Calculated properties

We ran r²SCAN on Be2B2O5 [P21] (temperature: 300) and found that its lattice thermal conductivity κ_L in the c direction at 300 K from the phonon BTE with the r2SCAN functional is 63.03 W m-1 K-1.
When GeSb12O20 [I23] is calculated with r²SCAN, the theoretical Kane energy parameter of the lowest vertical band-to-band transition is 0.02 eV.